According to PBEsol, CaAl2Se4 in Cccm has a calculated widest gap in the density of states around EF of 2.767 eV and a calculated E_LUMO − E_HOMO of 2.767 eV.
At the r2SCAN-L level, the (10-10) face of hexagonal YAgSn in P6_3mc (16.2 Å film) shows a density of states within about 0.2 eV of the Fermi energy of 0.387 states/eV per atom.
At the PBEsol level, trigonal Rb4K2AsBi in P3m1 shows a density of states within about 0.4 eV of the Fermi energy of 0.810 states/eV per atom and a ΔH_mix relative to K6AsBi (P-6m2) and Rb6AsBi (P-6m2) of 10.2 meV atom⁻¹.
At the r2SCAN level, V_Se^{×} (next to 6 Sn) in trigonal SrSn2Se3 in P-3m1 (24-atom cell) shows an average displacement of first-nearest-neighbor atoms away from the defect site of -0.107 Å and a maximum host-atom displacement Δr_max of 0.548 Å.
According to HISS, monoclinic ordered Sn0.25Ge0.625Si0.125 in Pm has a density of states within about 0.4 eV of the Fermi energy of 0.012 states/eV per atom.
At the PBEsol level, Ru_Fe in hexagonal Hf2Fe3Pt in P6_3/mmc (1 in 18) (remark: doubtful) shows a cell parameter a of 4.883 Å, a unit cell dimension c of 8.351 Å, an average distance from the dopant site to its 12 nearest neighbors of 2.725 Å and a relative change in mean atomic volume of 0.815 %.
At the PBEsol level, V_Re^{×} in a sheet of ZrReS4 (36-atom cell, from the pure elements) shows a formation energy E_f of 3.89 eV.
According to r2SCAN+rVV10, Pb_Ge in hexagonal Ti5Ge3 in P6_3/mcm (1 in 12) has a substitution energy of 2.10 eV.
At the LDA level, the (010) surface of YbNiC2 in Amm2 (4.5 Å film) (remark: doubtful: it includes the strain energy of another functional's geometry) shows a specific surface energy of 2.37 J/m².
At the PBEsol level, tetragonal Ba4Sc2TaSnO12 in I4/mmm shows a bulk modulus B of 147 GPa.
According to PBE0, SrGa4O7 in C2/c has a calculated widest gap in the density of states around EF of 5.051 eV and a calculated E_LUMO − E_HOMO of 5.051 eV.
At the HSE06 level, a neutral Cl vacancy (site 1 of 2) in Na2SrSnCl6 in R3 (30-atom cell, from the pure elements) shows a formation energy E_f of 3.64 eV.
According to HSE06, S_Se in a sheet of chromium selenide bromide (1 in 12) has an ionization potential of 6.64 eV.
At the r2SCAN+SOC level, Au_Zn in orthorhombic Hf2PdZnGe2 in Pmc2_1 (1 in 4) (remark: doubtful: it includes the strain energy of another functional's geometry) shows a substitution energy of -0.29 eV.
At the r2SCAN level, Ge_S^{×} (site 1 of 2) in monoclinic La4GeAsS2 in P2/m (32-atom cell, from the pure elements) shows a formation energy E_f of 3.33 eV.
At the r2SCAN level, the (11-20) face of rhombohedral KIrSe2 in R-3m (11.6 Å film) shows an ionization potential of 3.65 eV.
At the vdW-DF3-opt1 level, the (010) face of triclinic Au2GeBi2 in P-1 (18.0 Å film) (remark: doubtful: it includes the strain energy of another functional's geometry) shows a specific surface energy of 0.70 J/m².
According to Tersoff (force field), orthorhombic ordered Si0.125Ge0.875 in Amm2 has an atomic volume of 23.8 Å³/atom.
At the r2SCAN+SOC level, a neutral vanadium-on-Ti antisite defect in tetragonal TiV5Sb2 in P-4m2 (32-atom cell, from the pure elements) (remark: doubtful: it includes the strain energy of another functional's geometry) shows a formation energy E_f of 0.06 eV.
At the HISS level, the (11-20) face of rhombohedral HfZrCS in R3m (6.7 Å film) shows a work function φ of 3.48 eV.
According to r2SCAN, In substituting for Si in La3CuAl3Si2 in P31m (1 in 6) has a density of states within about 0.4 eV of the Fermi energy of 0.424 states/eV per atom.
At the r2SCAN+SOC level, Na substituting for La in La2BiO2 in I4/mmm (1 in 10) (remark: doubtful: it includes the strain energy of another functional's geometry) shows a substitution energy of 4.10 eV.
At the HSE06+D3(BJ) level, a two-dimensional structure of rhombohedral Ag2RuBr6 in R-3 (2 layers) shows a calculated energy band gap of 0.74 eV.
According to HSE06, Ru2Te3 in R-3 has a ΔEf of -0.30 eV per atom.